First-principles data

r2SCAN predicts that the (11-20) surface of Ti4C3O [R-3m] (6.1 Å film) has a work function of 3.53 eV.

HISS predicts that Ru_Al in Co2AlSi2 [P-3m1, no. 164] (1 of 6 replaced) has a near-Fermi-level density of states (DOS, window half-width ≈ 0.4 eV) of 0.172 states/eV per atom, a spin polarisation in the vicinity of the Fermi level of 10.53 %, a total spin magnetic moment of the cell of 5.268 μB and a largest local magnetic moment (spin contribution) of 1.487 μB.